intermetallic V3Mn4Al (Im-3m) / Meep, on r2SCAN+rVV10 / WGP extinction ratio at 193 nm 12.8 dB / WGP transmission T (λ = 193 nm) 27 %
CaSnO3 (Pnma) / Meep, on r2SCAN with the gap of HSE06 / WGP extinction ratio at 193 nm 10.4 dB / WGP transmission T (λ = 193 nm) 54 %
Cs2VCl6 (cesium vanadium chloride) (Fm-3m), gap: own, wavelength: 193, period: 100, width: 30, height: 150 / Meep, on r2SCAN / WGP extinction ratio at 193 nm 7.4 dB / WGP transmission T (λ = 193 nm) 33 %
Ca3Zn2Ge3 (calcium zinc germanide) (Cmcm) / Meep, on r2SCAN / WGP extinction ratio at 193 nm 13.9 dB / WGP transmission T (λ = 193 nm) 27 %